PET-MAD-S 1.6+D3(BJ) (machine-learned potential) run on SnGeSSe3 (Pm), +0.8% biaxial strain in the (001) plane finished: energy difference ΔE with respect to the unstrained lattice = 1.367 meV per atom, mean in-plane stress (negative in compression) = 1.133 GPa
SevenNet-0 (machine-learned potential) run on hexagonal HfRhGe (P-62m), -1% isotropic strain within the (0001) plane finished: energy difference ΔE with respect to the unstrained lattice = 1.403 meV per atom, mean in-plane stress (negative in compression) = -1.411 GPa
PW91 run on YPtBi (F-43m), +1.6% uniaxial strain along [001], other dimensions held finished: energy difference ΔE with respect to the unstrained lattice = 2.685 meV per atom, uniaxial normal stress (compression negative) = 2.131 GPa
PBE run on rhombohedral SnPbSe2 (R-3m), -1.2% isotropic strain within the (10-10) plane finished: energy difference ΔE with respect to the unstrained lattice = 2.081 meV per atom, mean in-plane stress (negative in compression) = -1.001 GPa
rev-vdW-DF2 run on rhombohedral HfSiC2 (R3m), +1% isotropic strain within the (0001) plane finished: energy difference ΔE with respect to the unstrained lattice = 2.628 meV per atom, mean in-plane stress (negative in compression) = 3.130 GPa
PET-OMAD-S (machine-learned potential) run on o-Ni4B3, (010) plane strained biaxially by +1.6%, remaining dimensions unchanged finished: energy difference ΔE with respect to the unstrained lattice = 7.096 meV per atom, mean in-plane stress (negative in compression) = 8.332 GPa
PET-OMat-S (machine-learned potential) run on tetragonal AgIn (P4/mmm), +0.5% isotropic strain within the (100) plane finished: energy difference ΔE with respect to the unstrained lattice = 0.117 meV per atom, mean in-plane stress (negative in compression) = 0.164 GPa
CHGNet 0.3.0 (machine-learned potential) run on four-layer hexagonal BaRuO3, +1% isotropic strain within the (0001) plane finished: energy difference ΔE with respect to the unstrained lattice = 1.166 meV per atom, mean in-plane stress (negative in compression) = 1.124 GPa
PET-OMat-S (machine-learned potential) run on TiNb2N3 (I4/mmm), -2% uniaxial strain along [110] finished: energy difference ΔE with respect to the unstrained lattice = 7.708 meV per atom, uniaxial normal stress (compression negative) = -12.13 GPa
PBEsol run on monoclinic GaAl5Sb6 (Pm), +1.12% shear deformation between [010] and [100] finished: energy difference ΔE with respect to the unstrained lattice = 0.362 meV per atom, shear stress = 0.353 GPa
PET-OMat-S (machine-learned potential) run on Sc2PCl2I, 2D form, ε_biax = +3% in plane finished: energy difference ΔE with respect to the unstrained lattice = 9.046 meV per atom, average in-plane stress (tensile positive) = 1.973 N/m
PBEsol run on NbMnCoAl (F-43m), -1.5% biaxial strain in the (001) plane, other dimensions held finished: energy difference ΔE with respect to the unstrained lattice = 9.810 meV per atom, mean in-plane stress (negative in compression) = -8.280 GPa
SevenNet-l3i5 (machine-learned potential) run on VCoSi (F-43m), -1% biaxial strain in the (001) plane finished: energy difference ΔE with respect to the unstrained lattice = 1.453 meV per atom, mean in-plane stress (negative in compression) = -1.689 GPa
PBEsol run on monoclinic In3GaN4 (C2/m), -1.6% isotropic strain within the (001) plane finished: energy difference ΔE with respect to the unstrained lattice = 7.227 meV per atom, mean in-plane stress (negative in compression) = -6.081 GPa
PBEsol run on tetragonal WMo3 (P4/mmm), (001) plane strained biaxially by +1.5%, remaining dimensions unchanged (remark: doubtful) finished: energy difference ΔE with respect to the unstrained lattice = 13.76 meV per atom
PET-OMat-S (machine-learned potential) run on BaCaLuAsO6 (P42/mmc), +1% biaxial strain in the (001) plane finished: energy difference ΔE with respect to the unstrained lattice = 2.464 meV per atom, mean in-plane stress (negative in compression) = 2.959 GPa
SevenNet-0 (machine-learned potential) run on Sn2Si3 (Cm), +2% biaxial strain in the (001) plane, other dimensions held finished: energy difference ΔE with respect to the unstrained lattice = 7.708 meV per atom, mean in-plane stress (negative in compression) = 2.286 GPa
SevenNet-0 (machine-learned potential) run on trigonal GaTaCGe (P3m1), +2% isotropic strain within the (0001) plane (remark: doubtful: it relaxed to a cell whose proportions differ from the given one's by over 8%) finished: energy difference ΔE with respect to the unstrained lattice = 4.683 meV per atom, mean in-plane stress (negative in compression) = 2.202 GPa
PET-OMAD-S (machine-learned potential) run on monoclinic ZrSi2N4 (Pm), uniaxial strain ε = -1% along [100] finished: energy difference ΔE with respect to the unstrained lattice = 0.461 meV per atom, uniaxial normal stress (compression negative) = -1.216 GPa
LDA run on h-BN (P63/mmc), +2% biaxial strain in the (0001) plane finished: energy difference ΔE with respect to the unstrained lattice = 23.35 meV per atom, mean in-plane stress (negative in compression) = 20.61 GPa
LDA run on InGaPAs (P3m1), -1.2% biaxial strain in the (0001) plane finished: energy difference ΔE with respect to the unstrained lattice = 3.266 meV per atom, mean in-plane stress (negative in compression) = -1.882 GPa
SevenNet-0+D3(BJ) (machine-learned potential) run on trigonal ScIn3O6 (P-3m1), uniaxial strain ε = +1.6% along [11-20] finished: energy difference ΔE with respect to the unstrained lattice = 1.192 meV per atom, uniaxial normal stress (compression negative) = 1.777 GPa
PET-OMat-S+D3(BJ) (machine-learned potential) run on trigonal In3GaAl2P6 (P3m1), +2.25% shear deformation between [11-20] and [0001] finished: energy difference ΔE with respect to the unstrained lattice = 1.253 meV per atom, shear stress = 0.756 GPa
PBE+D3(BJ) run on Te-I, -0.75% isotropic strain within the (0001) plane finished: energy difference ΔE with respect to the unstrained lattice = 0.513 meV per atom, mean in-plane stress (negative in compression) = -0.325 GPa